DFT results

When zinc-blende SiGe (1/1 SL) is calculated with GFN1-xTB (tight binding), the bulk modulus is 76 GPa.

We ran SevenNet-0 (machine-learned potential) on HfSnCO (R3m) and found that its bulk modulus is 65 GPa.

We ran MACE-MPA-0 (machine-learned potential) on TaNbCN (Pmm2) (1 + 1 superlattice) and found that its bulk modulus is 316 GPa.

We ran PBEsol on CaSrH4 (P4/mmm) (1/1 SL) and found that its bulk modulus is 41 GPa.

We ran PET-OMAD-S (machine-learned potential) on Hf2Zr2CN3 (Cm) (4 + 4 superlattice) and found that its bulk modulus is 242 GPa.

When Ca2SrBaN2Cl2 (R3m) (1/1 SL) is calculated with PBE, the bulk modulus is 50 GPa.

We ran SevenNet-l3i5 (machine-learned potential) on Au6Rb2P2IBr (P3m1) (1/1 SL) and found that its bulk modulus is 12 GPa.

We ran PET-OMat-S (machine-learned potential) on Pb2HfTiN4 (Cm) (1 + 1 superlattice) and found that its bulk modulus is 76 GPa.